Computed values

According to r²SCAN, tetragonal Nb5Te4 (I4/m) (+2% uniaxial strain along [001]) has an average Poisson strain of -0.534 %.
According to r²SCAN, cubic YTiBr6 (Fm-3m) has a mean atomic volume of 38.1 Å3/atom.
According to PBEsol+U, hexagonal MgCdZnSe3 (P63mc) has a conduction-band effective mass of 0.11 m_0.
According to r²SCAN, monoclinic TiPd2Ag4 (C2/m) has a mean Ag-site bond distance (CN = 12) of 2.864 angstrom.